Calculated properties

* strontium iron niobate (P4/mmm): MACE-MPA-0 (machine-learned potential) cell volume per atom 13.2 Å^3/atom
* Ni2Co2RuSi10 (R3m), +3% uniaxial strain along [1-100], other dimensions held: GGA-PBEsol mean NN distance 2.321 angstrom, shortest center-to-vertex distance in the Co coordination polyhedron 2.269 angstrom, first-shell Co bond distance (max.) 2.379 angstrom
* RuSi (P213), on the lattice of CoSi: MACE-MPA-0 (machine-learned potential) (remark: without LO-TO splitting) highest optical phonon frequency at Γ 543 cm^-1
* α-cristobalite germanium(IV) oxide (P4_12_12), +1% uniaxial strain along [110]: GGA-PBEsol energy difference ΔE with respect to the unstrained lattice 0.054 meV per atom, tension-positive uniaxial stress 0.312 GPa
* Zr2CO (R-3m), at 7.5 GPa: GGA-PBEsol cell volume per atom 12.0 Å^3/atom
* BiSb5Se2Te7, sheet: BLYP direction-averaged hole mass mh (harmonic mean) 0.471 m0
* GaIn2PSb2 (I-4m2): r²SCAN softest optical mode frequency at q = 0 (negative if unstable) 48.32 cm^-1
* Nb3Ta2TiN6 (P3m1), +1.6% biaxial strain in the (0001) plane, other dimensions held: r²SCAN mean NN distance 2.231 angstrom, shortest center-to-vertex distance in the Ta coordination polyhedron 2.215 angstrom, first-shell Ta bond distance (max.) 2.250 angstrom
* ordered Ge0.8Si0.2 (I-4m2): LDA cell volume per atom 21.3 Å^3/atom
* ScTe2Sb3Se (R3m): r²SCAN+D3(BJ) (remark: doubtful: it includes the strain energy of another functional's geometry) formation energy -0.27 eV atom⁻¹
* Hg2BiCl (R3m), at 1 GPa: LAK DOS near EF (about ±0.2 eV) 0.189 states/eV per atom
* layered perovskite Ta2SrLi2O7 (I4/mmm), -1.2% biaxial strain in the (001) plane: SevenNet-l3i5 (machine-learned potential) (remark: without LO-TO splitting) highest optical phonon frequency at Γ 759 cm^-1
* Sn2In2O7 (C2/m), at 6 GPa: GGA-PBEsol direction-averaged hole mass mh (harmonic mean) 2.409 m0
* Mn2SbCl (P-6m2): LDA maximum local spin moment 4.400 μ_B
* Fe3TeO6 (R3): PET-OMat-S (machine-learned potential) cell volume per atom 11.8 Å^3/atom
* Ga6P2As3Sb (Cm): r²SCAN shortest center-to-vertex distance in the P coordination polyhedron 2.357 angstrom, first-shell P bond distance (max.) 2.420 angstrom